When FrHg3F7 in C2/m is calculated with DFT (r2SCAN), the mean Bader basin volume (Fr) is 34.0 Å³, the mean Bader basin volume (Hg) is 18.2 Å³ and the mean Bader basin volume (F) is 14.1 Å³. When calcium ruthenium gallium germanide (Ca3RuGa3Ge2) in P-62m is calculated with DFT (r2SCAN), the mean Bader basin volume (Ca) is 13.5 Å³, the mean Bader basin volume (Ru) is 24.5 Å³, the mean Bader basin volume (Ga) is 19.2 Å³ and the mean Bader basin volume (Ge) is 28.7 Å³. We ran DFT (r2SCAN) on barium zinc silicide (Ba4Zn3Si) in Pmm2 and found that its mean Bader basin volume (Ba) is 34.3 Å³, its mean Bader basin volume (Zn) is 32.1 Å³ and its mean Bader basin volume (Si) is 37.1 Å³. When intermetallic Ca2Ir2Zn3Sn in Cm is calculated with DFT (r2SCAN), the mean Bader basin volume (Ca) is 14.1 Å³, the mean Bader basin volume (Ir) is 26.7 Å³, the mean Bader basin volume (Zn) is 18.0 Å³ and the mean Bader basin volume (Sn) is 24.5 Å³.